First-principles data

We ran scalar-relativistic r2SCAN on the Mn + Se system (two neutral atoms in free space) (lowest-energy spin-unrestricted solution found) and found that its net number of unpaired electrons at 2 Å is 5. When IrH(PF3)4(ads) on IrSi(011) (b < a < c setting) with outermost Si layer is calculated with detailed balance with unit sticking on rev-vdW-DF2 (remark: this method missed its lab check on binding energies), the base-10 logarithm of the desorption rate constant in s⁻¹ at 200 °C is 9.8, the base-10 logarithm of the desorption rate constant in s⁻¹ at 300 °C is 11.3 and the base-10 logarithm of the desorption rate constant in s⁻¹ at 400 °C is 12.4. We ran r2SCAN ΔSCF on r2SCAN+rVV10 geometries on a C atom (bonded to 3 H and C) of intact adsorbed EtI on uncovered (111) face of copper (adsorbed at an areal density of 1.14/nm²) (remark: not checked against measurements) and found that its core-level C 1s binding-energy shift (relative to C bonded to 3 H and C in gaseous EtI, after adding the adsorbate-free surface's work function) is -1.12 eV, its initial-state part of the C 1s shift (relative to C bonded to 3 H and C in gaseous EtI, after adding the adsorbate-free surface's work function) is 1.01 eV and its final-state (screening) part of the C 1s shift (relative to C bonded to 3 H and C in gaseous EtI, after adding the adsorbate-free surface's work function) is -2.13 eV. When interstitial silicon (Si_i) in cubic In2O3 (lowest-energy state along the hop path) is calculated with r2SCAN meta-GGA (remark: not checked against measurements), the ΔV_rel (q = +4, E_F = E_V) is 26.7 Å^3 and the defect relaxation volume in charge state +4 at E_F = E_CBM is 48.3 Å^3. When an In atom (neighbours O at 2.08, 2.15, 2.19, 2.24 and 2.30 Å; nearest metal Zn at 3.08 Å; 2.65 Å from the defect) at interstitial H (charge +1; as a hydroxyl; nearest metals Zn at 2.4 Å, In at 2.6 Å, In at 2.7 Å, Zn at 2.9 Å and Zn at 3.0 Å) in amorphous InGaZnO4 (cooled at 3 K/ps) is calculated with HSE06 ΔSCF on r2SCAN geometries (remark: not checked against measurements; a learned potential made the glass; without the cell's charged background, about 0.2 eV higher per unit of positive charge), the In 3d BE shift vs. mean In BE of the defect-free film is 0.52 eV. When nickel incorporated on the silicon sublattice (Ni_Si) in zinc-blende SiC (at the chemical-potential limit giving the lowest formation energy, Δμ(Ni) = -0.49 eV, Δμ(Si) = -0.59 eV (elemental references)) is calculated with r2SCAN with HSE06 band edges (remark: not checked against measurements), the E_form at the VBM (q = +2) is 2.90 eV, the E_form at the VBM (q = +1) is 3.37 eV, the E_form at the VBM (q = 0) is 4.27 eV, the E_form at the VBM (q = -1) is 5.62 eV, the E_form at the VBM (q = -2) is 8.37 eV and the formation energy for E_F in the middle of the band gap is 4.27 eV. When Al(CH3)ClI/θ-CuAl2(001) (Al-terminated) is calculated with detailed balance with unit sticking on r2SCAN+rVV10//rev-vdW-DF2 (remark: the same calculation in rev-vdW-DF2 missed its lab check on binding energies), the base-10 logarithm of the desorption rate constant in s⁻¹ at 200 °C is -0.8, the base-10 logarithm of the desorption rate constant in s⁻¹ at 300 °C is 2.3 and the base-10 logarithm of the desorption rate constant in s⁻¹ at 400 °C is 4.5. We ran rev-vdW-DF2 on CH3C(C)(CH2)NH2_ads on cobalt (0001) (remark: this method missed its lab check) and found that its formation energy referenced to gas-phase CH4, NH3 and H2 is 3.52 eV.